Calculated properties

CdBa2 in I4/mmm, (110)-oriented surface, film 11.9 angstroms in thickness by r2SCAN+SOC -> work function Φ 2.46 eV
GaFe5Ti4 in P4/mmm by r2SCAN+rVV10 (remark: doubtful: it includes the strain energy of another functional's geometry) -> enthalpy of formation -0.20 eV atom⁻¹
ordered In0.8Ga0.2P0.2As0.8 in Cm, (010)-oriented surface, film 6.3 angstroms in thickness by hybrid DFT (HSE06) -> average nearest-neighbor distance ⟨dNN⟩ 2.528 angstrom, vertical distance between the film's topmost and bottommost nuclei 4.834 angstrom, shortest interatomic distance d_min 2.331 angstrom
In4Ti2Ca in I4/mmm by PET-OMat-S (machine-learned potential) -> bulk modulus 60 GPa
RbKBrI in P4/mmm, S substituting for I, 1 in 8 by DFT (PBEsol) -> substitution energy E_sub 2.75 eV
Al2Se3 in I41md, neutral Se vacancy (2-fold site), 30-atom cell by DFT (r2SCAN) -> average outward breathing displacement of the defect's nearest neighbours -0.172 angstrom, maximum change in position of a host atom 0.194 angstrom
cubic perovskite NbBaO3, substitutional Sb impurity at the Nb site, substitution level 1/7 by hybrid DFT (HSE06) -> DOS within ~0.4 eV of EF 0.158 states/eV per atom
SiTe in Cmc21, sheet, 3 layers by SCAN+rVV10 -> theoretical E_gap 0.72 eV [experimental value: bulk SiTe (amorphous): optical gap = 1.24 eV (mobility edge to mobility edge transition, pump-probe reflectivity)]
ordered Hf2.5Zr0.5GaO in Amm2 by SOGGA -> atomic volume 15.9 Å3/atom
MnTiSe4 in C2/m, 2D sheet, 1L by PBEsol+DMFT -> theoretical E_gap 0.00 eV
MgLi2Si in F-43m by r2SCAN0 -> theoretical largest gap near EF 1.286 eV, theoretical ε(lowest unoccupied) − ε(highest occupied) 1.286 eV
AgPt in Pmmn, substitutional Pb impurity at the Ag site, substitution level 1/16 by MACE-MPA-0 (machine-learned potential) -> substitution energy E_sub 0.25 eV
Ta2Hf5C7 in C2/m, neutral C monovacancy (site 4 of 4), 42-atom host supercell by DFT (r2SCAN) -> average outward breathing displacement of the defect's nearest neighbours 0.094 angstrom, maximum change in position of a host atom 0.095 angstrom
La2Pt2Ge3 in P21/m, Ga substituting for Ge (3-fold site), 1 in 12 by hybrid DFT (HSE06) -> DOS within ~0.4 eV of EF 0.306 states/eV per atom
HfCu2Rb2Te4 in C2/m, (110)-oriented surface, film 11.9 angstroms in thickness by hybrid DFT (HSE06) (remark: doubtful: it includes the strain energy of another functional's geometry) -> surface formation energy 0.23 J m-2
ordered MgSe0.5Te0.5 in R-3m by CHGNet 0.3.0 (machine-learned potential) -> atomic volume 23.9 Å3/atom
Ag3Pt, (010)-oriented slab, ~8 Å thick ({110} of the parent cubic lattice) by DFT (r2SCAN) -> work function Φ 4.40 eV
Ag6AsPS6 in R3 by MACE-MPA-0 (machine-learned potential) (remark: doubtful: it relaxed to a cell whose proportions differ from the given one's by over 8%) -> Hill shear modulus 8.83 GPa, Hill-averaged Young's modulus 24.00 GPa, ω_max(Γ) of the simulation cell 393.7 cm⁻¹, alloy formation enthalpy from the R3c parent compounds Ag3AsS3 and Ag3PS3 -2.394 meV atom⁻¹, Poisson's ratio (Hill) 0.359, vL (polycrystal) 2.826 km/s
CaLa3Pt8 in Cm by DFT (PBEsol) -> DOS within ~0.4 eV of EF 0.533 states/eV per atom
Ni3N (trinickel nitride) in P6322, neutral N self-interstitial, supercell of 24 atoms, under nitrogen-rich conditions by hybrid DFT (HSE06) (remark: doubtful: it includes the strain energy of another functional's geometry) -> defect formation enthalpy ΔHf 1.55 eV
FePTe in P21/c by DFT (r2SCAN) -> atomic volume 16.6 Å3/atom
orthorhombic KCNS, (010)-oriented surface, film 9.9 angstroms in thickness by DFT (PBEsol) -> surface formation energy 0.18 J m-2
Hf2Zr4CN5 in Pmmm, O substituting for N (site 1 of 3), 1 in 20 by r2SCAN+D3(BJ) -> DOS within ~0.4 eV of EF 0.304 states/eV per atom
In4CuIr in Fmmm, neutral In-on-Ir antisite, supercell size: 24 atoms, reference: pure elements by mBEEF (remark: doubtful: it includes the strain energy of another functional's geometry) -> defect formation enthalpy ΔHf 1.18 eV
KCN (potassium cyanide) in Cc, (010)-oriented surface, film 8.7 angstroms in thickness by HSE12 -> ionization potential (IP) 7.55 eV
In3AlN2P2 in Pmm2, neutral In vacancy (site 2 of 2), 32-atom cell by DFT (r2SCAN) -> average outward breathing displacement of the defect's nearest neighbours -0.120 angstrom, maximum change in position of a host atom 0.456 angstrom
Nb2MoW5 in Immm by DFT (PBEsol) -> atomic volume 16.0 Å3/atom
ordered Sn0.25Si0.75 in P3m1, neutral Sn monovacancy (site 2 of 2), 32-atom host supercell by hybrid DFT (HSE06) (remark: doubtful: a label or description may not fit the structure that was computed) -> DOS within ~0.4 eV of EF 0.095 states/eV per atom
ordered Pb3CdSe0.5Te3.5 in Pm, neutral Cd monovacancy (next to 6 Te), supercell size: 32 atoms, reference: pure elements by SevenNet-0 (machine-learned potential) -> defect formation enthalpy ΔHf 0.71 eV
Ta2Co2AlSb in I-42d by DFT (PBEsol) -> enthalpy of formation -0.40 eV atom⁻¹
CuScY, (110)-oriented slab, ~12 Å thick, indexed on the ordered crystal's axes, outermost Cu replaced by Pd by hybrid DFT (HSE06) -> magnetic moment 0.07 μB per atom
Ga2Al2As3Bi in Cm by AM05 -> theoretical E_gap 0.00 eV